Simulation summary

Task: estimate the BLYP result for MgZn₃Se₄ in P4̄m2, tetragonal.
Answer: electron band mass 0.12 m_e